Crystal  Space group  Case  Method  Remark  Result
c-In2O3  -  nitrogen substitutional on oxygen (NO), charge +2, spin 1/2, about C1 symmetry, nucleus: O with 4 In at 2.09 to 2.29 Å, 3.23 Å from the atom with the most spin  r²SCAN on HSE06 geometries  -  quadrupole coupling eQVzz/h of ¹⁷O -1.37 MHz; net spin on the atom (in its Voronoi cell) 0.029 electrons
a-Ta2O5 functionalized with OH at 4.7 groups/nm²  -  C atom (in C2H5Al; bonded to 2 H, C and Al) of the adsorbed product of the step O-H* + O-AlEt2* → (O)2AlEt* + C2H6 (earlier: AlEt3 monomer binds at O-H and loses Et as C2H6), at a coverage of 0.79/nm²  HSE06 ΔSCF on r²SCAN+rVV10 geometries  not checked against measurements; one small patch, and a learned potential made the glass; the surface is metastable, as it has a lower form; the product may have lower forms  core-level C 1s binding-energy shift (relative to C bonded to 2 H, C and Al in gaseous AlEt3) -1.15 eV
GaMe3 adsorbed on bare amorphous Al2O3  -  undissociated, 0.90 molecules/nm²  r²SCAN+rVV10  partly dissociated, with a bond stretched by over 18%; one small patch, and a learned potential made the glass; at best metastable, as a reacted form is lower in r2SCAN+rVV10  shortest bond from adsorbate C to surface Al 2.03 Å; shortest bond from adsorbate Ga to surface O 1.91 Å; largest change in Ga-C bond length on adsorption 0.476 Å
monoclinic ZrO2  P21/c  Os on Zr's site, charge -3, spin 1/2, about C1 symmetry, nucleus: O with 1 Os at 2.01 Å and 3 Zr at 2.09 to 2.24 Å, 2.01 Å from the atom with the most spin  PBEsol on HSE06 geometries  this charge is never the stable one  isotropic ¹⁷O hyperfine coupling a 1.06 MHz; axial ¹⁷O hyperfine coupling b (A∥ = a + 2b) -8.36 MHz; net spin on the atom (in its Voronoi cell) 0.069 electrons
interstitial hydrogen close to the interface between HfO2 and GaN(0001)  -  N-face (000-1) GaN/amorphous HfO2 interface 2, 4.6 Å on the a-HfO2 side, bonded to 1 O in charge state +1, to 3 Hf in charge state -1  HSE06  one site in one model; this method missed its lab check; includes rebonding  mass-weighted displacement ΔQ between the charge states (+1/-1) 16.9 amu^½ Å
gas-phase ligand exchange between CuCl and Ga(CH3)3 to form Cu(CH3) and Ga(CH3)2Cl  -  -  collision-limit rate theory on PBE0-D3(BJ)//ωB97X-D3(BJ)  not checked against measurements; no saddle was found, and the real rate may be far lower; the pair may be trapped as a complex  log10 of an upper bound on the rate constant in cm³ molecule⁻¹ s⁻¹ (100 °C, high-pressure limit) -9.5; log10 of an upper bound on the rate constant in cm³ molecule⁻¹ s⁻¹ (200 °C, high-pressure limit) -9.5; log10 of an upper bound on the rate constant in cm³ molecule⁻¹ s⁻¹ (300 °C, high-pressure limit) -9.5; log10 of an upper bound on the rate constant in cm³ molecule⁻¹ s⁻¹ (400 °C, high-pressure limit) -9.4
monolayer of MoS2  -  one impact of a neutral 25 eV Ne atom, incident along the normal, on a line that passes 1.44 Å from S at the top and 1.89 Å from S at the top, slab at 0 K  PBEsol molecular dynamics  not checked against measurements; one trajectory, not a mean  kinetic energy of the transmitted Ne 3.17 eV; share of its energy that the transmitted Ne keeps 12.7 %
single molybdenum adatom supported on monolayer ZrS2 in the 1T phase  -  -  transition-state theory on HSE06//r²SCAN+rVV10 with r²SCAN+rVV10's prefactor  the same calculation in r2SCAN+rVV10 missed its lab check on barriers; assumes that the spin changes freely along the path  rate per path of hopping in the easiest direction (25 °C) 1.3e-14 s⁻¹; rate per path of hopping in the easiest direction (100 °C) 3e-09 s⁻¹; rate per path of hopping in the easiest direction (250 °C) 0.0039 s⁻¹; rate per path of hopping in the easiest direction (400 °C) 9.4 s⁻¹
GaN(10-10), with one F on each top Ga and one H on each top N  -  Hf atom (in C8H25HfN4; bonded to 4 N, and to 2 F of the surface) of reacted Hf(NMe2)4 (turned into C8H25HfN4 (with H from the slab, on F)), at a coverage of 1.01/nm²  r²SCAN+rVV10  other products may be lower  shortest bond length Hf-N 2.02 Å; longest bond length Hf-N 2.43 Å; shortest bond length Hf-F (to the surface) 2.24 Å; longest bond length Hf-F (to the surface) 2.28 Å; height above the adsorbate-free surface's top heavy atom 1.8 Å
F-doped amorphous In-Zn-O (one F_O, In:Zn = 1:3)  -  in place of an O atom that was bonded to two Zn (1.99, 2.02 Å) and two In (2.13, 2.30 Å)  HSE06 (relaxed in HSE06)  a learned potential made the glass; not checked against measurements; one site in one model; includes a lasting rearrangement of the glass  Fermi level, counted upwards from the conduction band minimum, at which the ion takes two electrons and parts into a neutral O vacancy and a distant ion (charge +1) 0.89 eV
vitreous GeSe2  -  reaction Se-Se + H2 → Se-H + H-Se of one molecule with one Se-Se bond, at one 2.35 Å bond picked as typical, with the attacked Se bonded to 1 Se and 1 Ge, and the leaving Se to 1 Se and 1 Ge at an angle of 94° to the bond, with the molecule beside it, before it reacts  r²SCAN+rVV10  a learned potential made the glass  Bader charge of the attacked Se -0.22 e; Bader charge of the leaving Se -0.21 e; Bader charge of the molecule's attacking H 0.01 e; Bader charge of the transferred H -0.03 e
atomic Cl overlayer on Al/Cu-terminated η2-CuAl(001) (b < c < a setting)  -  lateral cell area: 1.23 nm²  rev-vdW-DF2  not checked against measurements; the surface itself rearranges; may be far too high, as forms that rebuild the surface were set aside  mean formation energy per adsorbate (10.6 per nm², against Cl2(g)) -2.06 eV
wurtzite Al0.67Sc0.33N with As on 8.33% of the anion sites  -  stress-free, one quasi-random Al32Sc16N44As4 cell  r²SCAN+rVV10  -  mean Bader charge of Al 2.48 e; mean Bader charge of Sc 1.86 e; mean Bader charge of N -2.30 e; mean Bader charge of As -1.99 e
bare AlN(10-10) surface  -  band of the antisymmetric deformation of CH3 bonded to N (mixed with the umbrella of CH3 bonded to N; 17 modes per cell) at the reacting site after the step Hf(NMe2)4 → Hf(NMe2)3* + NMe2*, A_cell = 0.9 nm²  PBEsol  not checked against measurements; the product may have lower forms; rough, from few k-points  infrared intensity (per cell, summed over both in-plane directions) 240 km/mol
HfO2 in the monoclinic P21/c phase with La on 12.5% of the cation sites and charge-compensating O vacancies on 3.12% of the O sites, with layer-by-layer dopant filling of adjacent cation planes normal to the polar phase's a axis  -  variable-cell relaxation to zero stress, Hf28La4O62 supercell  r²SCAN+rVV10  not checked against measurements  energy relative to the polar Pca21 phase -22.0 meV per formula unit
non-crystalline Ga-Zn oxide of metal composition Ga:Zn = 1:5  -  pristine structure from quench run 5  HSE06 ΔSCF on r²SCAN geometries  such values missed their lab check; a learned potential made the glass  change in the mean binding-energy difference O 1s less Ga 2p (relative to crystalline β-Ga2O3) -0.18 eV; change in the mean binding-energy difference O 1s less Zn 2p (relative to crystalline ZnO) -0.23 eV